Simulation summary

Formula  Symmetry  System  Method  Remark  Result
Mg + Ta system (two neutral atoms in free space)  -  lowest-energy electronic solution found, vs. two non-interacting atoms  scalar-relativistic r2SCAN  not checked against measurements  interaction energy at a separation of 0.25 Å 8333.7 eV; interaction energy at a separation of 0.3 Å 5293.7 eV; interaction energy at a separation of 0.35 Å 3518.7 eV; interaction energy at a separation of 0.4 Å 2439.9 eV; interaction energy at a separation of 0.45 Å 1743.2 eV; interaction energy at a separation of 0.5 Å 1266.3 eV
an O vacancy holding two H in amorphous In2O3  -  mean over sites, Fermi level at the conduction band minimum, against ½O2 and ½H2  DD-PBE0  a learned potential made the glass; not checked against measurements  defect formation energy, q = +2 2.02 eV; defect formation energy, q = 0 3.87 eV
reaction of the HF₂⁻ ion with Si(GeH₃)₂(OH)-H (a cluster model of SiGe) in water that breaks the Si-H bond  -  plus 3 explicit H2O, etchant conc. 1 M, proceeding associatively  ωB97M-V/C-PCM//B3LYP-D4  this method missed its lab check; the change with temperature is unreliable  common logarithm of the transition-state theory (TST) rate per bond per second in 1 molar etchant at 80 °C 0.3
amorphous In-Ga-Zn oxide (In:Ga:Zn = 2:2:1)  -  Ga atom (bonded to 4 O at 1.79 to 1.94 Å), defect-free, quenched sample 1  HSE06 on r2SCAN geometries  such values missed their lab check; a learned potential made the glass  ⁷¹Ga quadrupole coupling constant (C_Q) 22.2 MHz
Cl + Mn system (two neutral atoms in free space)  -  head-on impact, CM-frame energies, lowest electronic state obtained  scalar-relativistic PBE0  not checked against measurements  distance of closest approach at 1 eV 1.627 Å; distance of closest approach at 3 eV 1.551 Å; distance of closest approach at 10 eV 1.391 Å; distance of closest approach at 30 eV 1.175 Å; distance of closest approach at 100 eV 0.903 Å; distance of closest approach at 300 eV 0.695 Å
gas-phase reaction Al(CH3CH(CH3)O)(CH3)2 + Si(OCH3)(OSiH3)3 → Al(OSi(OSiH3)3)(CH3)2 + CH3CH(CH3)OCH3  -  second reactant: a molecular model of a methoxy group; surface modeled: silica  PW6B95-D3(BJ)//ωB97X-D3(BJ)  not checked against measurements  Δ‡H at 298 K (singlet PES, referenced to separated reactants) 104.6 kJ/mol
HfO₂:Lu,Ta (3.12 and 3.12 cat%, respectively) in the monoclinic P21/c phase  -  zero external stress, random alloy modelled by one Hf₃₀LuTaO₆₄ SQS  HSE06 on r2SCAN+rVV10 geometries  not checked against measurements  total energy relative to the ferroelectric orthorhombic phase (Pca21) -66.9 meV per formula unit
an adlayer of RhCp on Rh(211)  -  1.07 nm² cell  rev-vdW-DF2  not checked against measurements  E_f per adsorbate at 0.9 nm⁻² (average, referenced to Rh(s), CH₄(g) and H₂(g)) 4.08 eV; E_f per adsorbate at 1.9 nm⁻² (average, referenced to Rh(s), CH₄(g) and H₂(g)) 4.10 eV; E_f per adsorbate at 2.8 nm⁻² (average, referenced to Rh(s), CH₄(g) and H₂(g)) 4.23 eV; E_f per adsorbate at 3.7 nm⁻² (average, referenced to Rh(s), CH₄(g) and H₂(g)) 4.52 eV
bare NiAl(110)  -  etch step Cl2(g) → 2 Cl (each on 1 Al and 2 Ni) (Cl2 breaking its Cl-Cl bond), 0.92 nm² cell  r2SCAN+rVV10  not checked against measurements  reaction energy referenced to the separated reactants -4.23 eV
HF + SiH₃(GeH₃) → SiH₂F(GeH₃) + H₂ (in water)  -  1 mol dm⁻³ in pure water, undissociated forms, no explicit solvent  DLPNO-CCSD(T)/CBS//B3LYP-D4 plus ωB97M-V/SMD solvation  checked against only a few measurements; the continuum hydrates HF too weakly  reaction Gibbs energy Δ_rG at 25 °C -80.3 kJ/mol
Al-doped rutile TiO₂ with 2 Al replacing Ti and 1 O vacancy per 16 formula units  -  lowest-energy configuration found, (110) film under +1% biaxial strain, space group Cm, ideal rutile axes with a ≤ b, single domain at 0 K and constant strain  r2SCAN+rVV10 with PBEsol's Born charges and ε∞  this method missed its lab check; the rutile cell can't hold a distortion that may lower it; for one orientation of the dopants; the cell is polar, so this may be a frozen ferroelectric's response; undoped rutile TiO2 comes out much too soft  ⟨ε_s⟩ 135; out-of-plane static dielectric constant 72.0; ε_s along a 92.4; static permittivity in the b direction 92.4; total (ionic + electronic) dielectric constant in the c direction 220
gaseous GaCl2(NEt2)⁻  -  doublet, anion of: dichloro(diethylamido)gallium  ωB97X-D3(BJ)  -  zero-point vibrational energy 3.825 eV
monoclinic HfO2  P21/c  Al on Hf's site next to N on O's site, charge +1, spin 1/2, on the O site with 3 Hf at a mean 2.08 Å, about C1 symmetry, nucleus: Hf with 6 O at 2.06 to 2.24 Å and 1 N at 2.14 Å, 2.14 Å from the atom with the most spin  DD-PBE0 on HSE06 geometries  this charge is never the stable one; the isotropic part lacks core polarization  isotropic component of the ¹⁷⁷Hf hyperfine tensor -12.7 MHz; axial hyperfine constant b of hafnium-177 with A∥ = a + 2b -0.66 MHz
bare Cu(111)  -  reaction [C2H5O]* + Hf(MeCp)2Me(OMe) → Me* + [C2H5O]Hf(MeCp)2(OMe) (Hf(MeCp)2Me(OMe) = methoxo(methyl)bis(methylcyclopentadienyl)hafnium) at a full inhibitor layer of ethanol (bound by EtOH → C2H5O* + ½ H2; 4.7 per nm²), 1.48 nm² cell, gas at 10 Pa  transition-state theory on r2SCAN+rVV10  not checked against measurements; an unconfirmed saddle; the separated products may be too high; with estimated vibrations  log10 of the site-normalised net rate (s⁻¹) at 150 °C, parallel reactions not considered -10.5; log10 of the site-normalised net rate (s⁻¹) at 250 °C, parallel reactions not considered -8.9; log10 of the site-normalised net rate (s⁻¹) at 350 °C, parallel reactions not considered -7.8
amorphous In-Ga-Zn-O (In:Ga:Zn = 1:1:2)  -  O atom (neighbours Zn at 1.95 Å (which has 4 O), Zn at 2.04 Å (4 O), In at 2.05 Å (5 O), In at 2.14 Å (6 O)), defect-free, melt-quenched sample 1, broadened by 1 eV, energy scale aligned to the experimental peak of ZnO  r2SCAN with a full core hole  not checked against measurements; a learned potential made the glass  O K-edge XAS peak cross-section (1st of 4 peaks) 0.96 Mb; oxygen K-edge photoabsorption cross section at peak 2 of 4 0.58 Mb; σ_abs at the 3rd of 4 O K-edge peaks 0.85 Mb; cross section at the 4th of 4 maxima in the O K-edge XANES 0.39 Mb
cubic CoSi₂  Fm3̄m  CaF2 prototype, tensile axis ∥ [100], all other σ_ij = 0  r²SCAN  run without spin, though a magnetic state lies lower at the highest stress; past the first instability in r2SCAN  [010] lateral strain at a longitudinal tensile strain of 60% -10.1 %; [010] lateral strain at a longitudinal tensile strain of 62.5% -10.2 %; [010] lateral strain at a longitudinal tensile strain of 65% -10.4 %